formula & space group & functional & result \\
\hline
Si2BP & I-42d & r2SCAN & rms displacement along one axis at 0 K (Si) 0.045 Å; rms displacement along one axis at 0 K (B) 0.054 Å; rms displacement along one axis at 0 K (P) 0.043 Å \\
Rh2Al5 & P63/mmc & r2SCAN & rms displacement along one axis at 0 K (Rh) 0.033 Å; rms displacement along one axis at 0 K (Al) 0.052 Å \\
Cr23C6 & Fm-3m & r2SCAN & rms displacement along one axis at 0 K (Cr) 0.038 Å; rms displacement along one axis at 0 K (C) 0.055 Å \\
Na2TiOS2 & P2_1/c & r2SCAN & rms displacement along one axis at 0 K (Na) 0.074 Å; rms displacement along one axis at 0 K (Ti) 0.044 Å; rms displacement along one axis at 0 K (O) 0.066 Å; rms displacement along one axis at 0 K (S) 0.059 Å \\